Within DFT (PBEsol), TiNbCo3Al3 (space group Pmm2) is found to have a cell volume per atom of 13.4 Å^3/atom.